Calculated properties

Within rev-vdW-DF2, CH2CH2I on CH3-precovered Ru(0001) (5.9 CH3/nm²) (surface cell area 1.02 nm²) (remark: an adsorbed state may be short-lived) is found to have a net QTAIM charge on the adsorbate of -0.20 e, an adsorption-induced work function shift Δφ of 0.11 eV and a highest harmonic vibrational frequency of the adsorbate of 3046 1/cm.

Within r2SCAN + a wind-force scattering model, a single Al self-diffusion hop by the vacancy mechanism in trigonal Pd2Al3 (P-3m1) (Al(2d) → equivalent Al(2d), d = 2.86 Å, jump vector (0.33, 0.67, -0.29) in units of a, b, c) (remark: this method missed its lab check; its sign is often wrong in transition metals) is found to have a wind effective valence times resistivity, K, with the current parallel to the atomic jump (negative sign for a wind force along the electron flow) of -137 micro-ohm cm, a K (= ρ·Z_wind, j ∥ c, negative along the electron flow) of -198 micro-ohm cm and an electron-wind coefficient K, wind effective charge times resistivity, for current perpendicular to c (negative for a force along the electron flow) of -114 micro-ohm cm.

Within ωB97X-D3(BJ), the gas-phase ligand exchange Al(C2H5)3 + Al(CH3)3 → Al(C2H5)2(CH3) + Al(C2H5)(CH3)2 is found to have a molar reaction entropy ΔrS at T = 298 K and p = 1 bar of 22.0 J/(mol K) and a ΔZPE_rxn of 0.4 kJ mol⁻¹.

An O atom (bonded to 4 Zn; 2.56 Å from the defect) at interstitial H (charge -1; as H on metal; nearest metals Zn at 1.7 Å, Zn at 1.7 Å, Zn at 2.5 Å, Zn at 2.7 Å and Zn at 2.8 Å) in amorphous indium zinc oxide with an atomic In:Zn ratio of 1:3 was studied in r2SCAN meta-GGA (remark: such values missed their lab check; a learned potential made the glass; usually not the lowest form at this charge), where its C_Q(¹⁷O) equals 2.33 MHz and its ηQ equals 0.30.

The reaction O-H* + SiMe3(NMe2) → O-SiMe3* + HNMe2 (SiMe3(NMe2) = (dimethylamino)trimethylsilane) on non-crystalline SiO2 with 4.1 surface OH groups per square nanometer (cell footprint 1.45 nm², gas pressure set to 10 Pa) was studied in transition-state theory on ωB97M-V//r2SCAN+rVV10 (remark: not checked against measurements; one patch of a glass that a learned potential made; the slab has a lower form), where its Arrhenius-form activation energy for release of the gaseous product from the surface at 250 °C equals 0.44 eV and its common logarithm of k_des in s⁻¹ for the volatile product at 250 °C equals 11.5.

Within ωB97M-V//ωB97X-D3(BJ), an intermediate of the gas-phase ligand exchange NiCp2 + AlCl3 → NiCpCl + AlCpCl2 (triplet, with both the old and the new bonds) (remark: not checked against measurements) is found to have a H(298 K) − ΣH(free reactants, 298 K) of -60.9 kJ mol⁻¹.

interstitial N2 in an amorphous In–Ga–Zn oxide with atomic ratio In:Ga:Zn = 1:1:2 (Fermi level at the bottom of the conduction band, with N2 gas as the reference state) was studied in DD-PBE0 (remark: a learned potential made the glass; not checked against measurements; without dispersion), where its standard deviation of the energy of formation at charge 0 across sites neighbouring voids equals 0.48 eV.

Within TASK on r2SCAN geometries, the R3m phase of InGaZnO4 with tin impurities occupying 6.25% of the gallium lattice sites (7.7×10²⁰ per cm³) (crystalline, separate Ga and Zn layers, periodic dopants (q = 0), undoped r2SCAN cell, w/o SOC) (remark: the same calculation in HSE06 missed its lab check) is found to have an optical bandgap increase with EF raised rigidly in the undoped host bands to give the same electron count of 0.922 eV, a rigid-band conductivity effective mass of the pure host at the same free-electron density of 0.402 m0 and an unscreened plasma frequency ħω_p (rigid-band model of the undoped host, same electron density) of 1.62 eV.

Within DFT-LDA, monoclinic (P21/c) Hf0.5Zr0.5O2 with Si on 3.12% of the cation sites (stress-free, one quasi-random Zr16Hf15SiO64 cell) is found to have a ⟨ε^S⟩, static relative permittivity of 18.9, a minimum principal value of the static relative permittivity tensor at fixed strain of 15.8, a second-largest principal static permittivity at constant strain of 19.1 and a largest principal static εr at constant strain of 21.7.

Within r2SCAN + SOC + Boltzmann transport with a constant mean free path, triclinic Cu2Mo3Se4 (P-1) (crystal structure from r²SCAN, cell edges a, b, c in order of increasing length) (remark: the same calculation in r2SCAN missed its lab check; the mean Hall coefficient's sign depends on the scattering that is assumed; so anisotropic that a polycrystal's value can lie far from the mean) is found to have an orientationally averaged weak-field ordinary Hall coefficient at 295 K of 8.48 ×10⁻¹⁰ m³/C.

an MFM capacitor at 0 V (ferroelectric: tetragonal P4mm KNbO3 (001), both electrodes: V (001)) (tFE = 17 cation layers, NbO2-terminated, BCC V strained to the ferroelectric's lattice, sharp interfaces, single domain) was studied in RPBE on r2SCAN+rVV10 geometries (remark: not checked against measurements; the electrode is strained by up to 5.8%; sensitive to spin; carriers spilled into the film in r2SCAN+rVV10, so barriers and fields reflect a pinned band edge, not the interface), where its Ez in the film (+z along the out-of-plane polarization) equals -2.2 MV/cm.

The band of the symmetric N-H stretch of NH2 bonded to Si (2 modes per cell) at the reacting site after the step N-MoF5* + NH3 → N-MoF4(NH2)* + HF (earlier: MoF6 binds at N-H and loses F as HF; one surface proton had also moved) on β-Si3N4(0001) with 6.0 NH2/nm² and 6.0 NH/nm² (cell area 1.5 nm²) was studied in r2SCAN+rVV10 (remark: the product may have lower forms), where its mean length of the bonds involved in the stretch equals 1.011 Å and its longitudinal Cartesian force constant between the bonded atoms equals 41.9 eV/Å².